[PBE0-D3(BJ)//ωB97X-D3(BJ)] the gas-phase dissociative electron attachment e⁻ + CHFBrI → CFBrI⁻ + H (remark: not checked against measurements): thermochemical threshold energy at 0 K = 1.60 eV
[ωB97M-V//ωB97X-D3(BJ)] gas-phase dissociative electron attachment e⁻ + ZnEt2 → ZnEt + C2H5⁻ (remark: not checked against measurements): thermochemical threshold energy at 0 K = 3.05 eV
[r²SCAN-D4//ωB97X-D3(BJ)] gas-phase dissociative ionization e⁻ + GeMe2(OMe) → GeMe2 + OCH3⁺ (rearranged) + 2 e⁻ (remark: not checked against measurements; a structure keeps a stray imaginary mode): thermochemical threshold energy at 0 K = 10.13 eV
[CCSD(T)//ωB97X-D3(BJ)] the gas-phase ion-pair formation e⁻ + MgFCl → MgF⁺ + Cl⁻ + e⁻ (remark: not checked against measurements): thermochemical threshold energy at 0 K = 9.01 eV
[r²SCAN-D4//ωB97X-D3(BJ)] ion-pair production in the gas phase (e + ZrCl₂I → ZrCl₂⁺ + I⁻ + e) (remark: not checked against measurements): thermochemical threshold energy at 0 K = 8.00 eV
[ωB97M-V//ωB97X-D3(BJ)] gas-phase ion-pair formation e⁻ + ZrCp(OH)2 → Zr(OH)2⁺ + Cp⁻ + e⁻ (remark: not checked against measurements): thermochemical threshold energy at 0 K = 8.93 eV
[ωB97M-V//ωB97X-D3(BJ)] gas-phase ion-pair formation e⁻ + Ga(OiPr) → Ga⁺ + OiPr⁻ + e⁻ (remark: not checked against measurements): thermochemical threshold energy at 0 K = 8.29 eV
[CCSD(T)//ωB97X-D3(BJ)] gas-phase dissociative ionization e⁻ + SbH2(tBu) → SbH(tBu)⁺ (rearranged) + H + 2 e⁻ (remark: not checked against measurements): thermochemical threshold energy at 0 K = 10.38 eV